{"compound": "interstitial H near the interface of HfO2/SiO2 on Si(001)", "system": "2.0 Å into the amorphous HfO2 from interface 3, the second interface of SiO2 with HfO2, bonded to 1 O at charge +1, bonded to 2 Hf at charge -1", "method": "HISS", "remark": "one site in one model; its depth differs with its charge; the same calculation in HSE06 missed its lab check", "defect level (+1/-1) above EV of silicon [eV]": 0.58}
{"compound": "silicon vacancy close to the Si(111)/SiO₂ interface", "system": "4.7 Å into the Si from interface 2, at a site bonded to 4 Si", "method": "HSE06 hybrid DFT", "remark": "one site in one model; one charge is only metastable; this method missed its lab check", "defect level (+1/0) above EV of silicon [eV]": -0.10, "EC − Et (+1/0, Si) [eV]": 1.23, "ε(+1/0) − E_VBM, a-SiO₂ [eV]": 3.55, "trap level (+1/0) below EC of a-SiO₂ [eV]": 3.92, "defect level (-1/-2) above EV of silicon [eV]": 1.33, "EC − Et (-1/-2, Si) [eV]": -0.21}